Computed values

When the gas-phase reaction LaPh3 → LaPh2 + Ph is calculated with ωB97M(2)//PBE0-D3(BJ) (remark: not checked against measurements), the bond-breaking enthalpy at 298 K is 324.4 kJ mol⁻¹.
We ran harmonic transition-state theory on r²SCAN+rVV10//rev-vdW-DF2 on dissociation of adsorbed SiH into H* and Si* on Rh(211) at a Si precoverage of 20.6 nm⁻² (slab cell with a surface area of 1.07 nm²) (remark: the same calculation in rev-vdW-DF2 missed its lab check on clean surfaces' barriers; the surface itself rearranges; the layer rearranges into a lower form than its reference; the layer has a lower arrangement that the search missed; the barrier may be too high, as the path starts above the reactants' lowest state; counts from the reactant's rearranged layer; the top may be too high, as its layer is in a higher form than the reactant's; a lower path, on which other bonds change too, may exist; the slab's lower magnetic state isn't used) and found that its log10(k<sub>f</sub>/s⁻¹) at 200 °C is 1.4, its log10(k<sub>f</sub>/s⁻¹) at 300 °C is 3.4 and its log10(k<sub>f</sub>/s⁻¹) at 400 °C is 4.8.
We ran HSE06 hybrid DFT on V_O–H complex near the a-HfO<sub>2</sub>/a-InGa<sub>3</sub>Zn<sub>2</sub>O<sub>8</sub> interface (1.4 Å from interface 1 on the amorphous InGa<sub>3</sub>Zn<sub>2</sub>O<sub>8</sub> side) (remark: one site in one model; one charge is only metastable; the glass itself may hold the carrier; the passivant doesn't stay bonded at the defect; includes a wider rearrangement of the stack; its depth differs with its charge; this method missed its lab check) and found that its thermodynamic charge-state transition energy (+3/+1) measured from the valence band top of amorphous InGa<sub>3</sub>Zn<sub>2</sub>O<sub>8</sub> is 3.19 eV.
We ran r²SCAN+rVV10//rev-vdW-DF2 on NH3 adsorbed on Al-terminated γ-TiAl(110) (remark: the same calculation in rev-vdW-DF2 missed its lab check on binding energies; the slab's lower magnetic state isn't used) and found that its harmonic free energy of adsorption at 10 Pa and 200 °C is 0.11 eV, its harmonic free energy of adsorption at 10 Pa and 300 °C is 0.32 eV and its harmonic free energy of adsorption at 10 Pa and 400 °C is 0.53 eV.
When a C atom (bonded to H, N and 2 C; C-N 1.48 Å, C-C 1.52 to 1.53 Å) of intact adsorbed SiH3(NiPr2) on clean Ru(0001) (areal coverage of 0.99 per square nanometer) is calculated with PBEsol ΔSCF on r²SCAN+rVV10 geometries (remark: its lab check passed, but had no case like this; at best metastable, as a reacted form is lower), the E<sub>B</sub>(C 1s) (E<sub>F</sub> = 0, calibrated to one experimental line) is 285.34 eV.
When the gas-phase dissociation Co(MeCp)(CO) → Co(CO) + MeCp is calculated with B2GP-PLYP-D3(BJ)//ωB97X-D3(BJ) (remark: not checked against measurements; spin-contaminated), the bond strength (BDE, 0 K) is 3.99 eV.
When the reaction O-H* + WF6 → O-WF5* + HF on H/O/TiN(111) with a full O layer on the next-layer N sites and an H:O ratio of 1:3, H sitting on O (0.93 nm² supercell, gas pressure 10 Pa) is calculated with transition-state theory on rev-vdW-DF2//r²SCAN+rVV10 (remark: this method missed its lab check on sticking probabilities; crowded by its periodic images; the adsorbed molecule is an ion), the Arrhenius parameter E<sub>a</sub> for the rate constant from the adsorbed state at 250 °C is 0.77 eV and the base-10 logarithm of the unimolecular rate constant from the adsorbed state in s⁻¹ at 250 °C is 4.2.
We ran r²SCAN+rVV10 on rutile TiO<sub>2</sub> with 1 B_Ti and 1 H_i per 8-f.u. cell (most stable configuration found, fully relaxed cell, P1 symmetry) (remark: not checked against measurements) and found that its O character of the VBM is 0.96 and its relative contribution of Ti orbitals to the CB edge is 0.95.
We ran r²SCAN + T-matrix and Boltzmann transport on Cu<sub>Ge</sub> in zinc-blende Ge<sub>0.5</sub>Si<sub>0.5</sub> (modeled as ordered, q = -1 defects at 1E20/cm³, 300 K, single-mode relaxation-time approximation, no phonon scattering by electrons or holes) (remark: this method missed its lab check on dopants that give free carriers; rough, as its electronic state depends on the k-points; the real, disordered material conducts heat much less well; sensitive to a small gap between the defect's levels) and found that its frequency below which phonons carry 50% of the heat is 2.8 THz and its phonon mean free path (MFP) at which cumulative κ reaches 50% of the total is 81 nm.
We ran PBE0-D3(BJ)//ωB97X-D3(BJ) on the gas-phase ion-pair formation e⁻ + FeCpH → FeH⁺ + Cp⁻ + e⁻ (remark: not checked against measurements) and found that its reaction threshold energy from thermochemistry at 0 K is 9.42 eV.
When the reaction Ti(CH3)2Cp2(g) + 2 SiH3N(CH3)2(g) → TiSi2(s) + 2 CH3NCH2(g) + 6 C2H4(g) is calculated with RPBE//rev-vdW-DF2 (remark: this method missed its lab check, putting depositions too far uphill), the ΔE<sub>el</sub> for the reaction is 2.04 eV, the ΔG<sub>rxn</sub> (200 °C, each gas at 1 bar) is -1.72 eV, the ΔG<sub>rxn</sub> (300 °C, each gas at 1 bar) is -2.49 eV and the ΔG<sub>rxn</sub> (400 °C, each gas at 1 bar) is -3.26 eV.
When the first transition state in the aqueous cleavage of the Si-O bond of Si(OH)3-OH by F⁻ (3 further explicit waters, etchant at 1 mol/L, associative path; at this point: Si-F forms) is calculated with ωB97M-V/SMD//B3LYP-D4, the Wiberg index of the scissile Si–O bond to the leaving group is 0.65, the IAO-derived charge of the silicon center is 1.90 e, the partial charge on the leaving oxygen from intrinsic atomic orbital analysis is -0.95 e and the Wiberg bond order (WBO) of the forming silicon–fluorine bond is 0.24.